First-principles data

HfWO5 [#6], under +3.6% shear between [010] and [001] by PET-MAD-S 1.6 (machine-learned potential) -> total energy per atom referenced to zero strain 1.578 meV/atom, shear stress 1.616 GPa
InAlO3 [#8], -3% (001) biaxial strain by MACE-MPA-0 (machine-learned potential) -> total energy per atom referenced to zero strain 8.381 meV/atom, mean in-plane normal stress in the tension-positive convention -4.461 GPa
Fe2Co4InPb [#166] by DFT (PBE) -> largest atomic spin magnetic moment 2.927 μB
Co2Si5 [#123] by DFT (PBE) -> volume 13.4 A^3/atom
MoSeTe [#160], under +6.75% shear between [1-100] and [11-20] by rVV10 -> theoretical minimum direct band gap 1.129 eV
Ta3CN2 [#38] by DFT (PBEsol) -> volume 11.5 A^3/atom
WMoS4, nanosheet by r2SCAN meta-GGA -> electron affinity χ 4.19 eV
In2ScAlN4 [#156] by WC -> theoretical band-gap energy 0.85 eV